First-principles data

| Formula | Space group | Case | Theory | Remark | Result |
|---|---|---|---|---|---|
| fluorite CdF<sub>2</sub> | Fm-3m, No. 225 | (111)-oriented surface, slab thickness = 15.6 Å | r2SCAN | doubtful | film thickness measured between the outermost atomic centers 14.09 Å |
| Na<sub>3</sub>HF<sub>2</sub> | C2/m, No. 12 | (100)-oriented surface, slab thickness = 5.0 Å | PBE | - | film thickness measured between the outermost atomic centers 3.361 Å; shortest interatomic contact 2.284 Å |
| Sr<sub>2</sub>CoH<sub>6</sub> | Fm-3m, No. 225 | (111)-oriented surface, slab thickness = 4.3 Å | PBE | - | film thickness measured between the outermost atomic centers 2.036 Å; shortest interatomic contact 1.622 Å |
| Li<sub>4</sub>RhH<sub>4</sub> | I4/m, No. 87 | (001)-oriented surface, slab thickness = 6.0 Å | PBEsol | - | film thickness measured between the outermost atomic centers 4.020 Å; shortest interatomic contact 1.692 Å |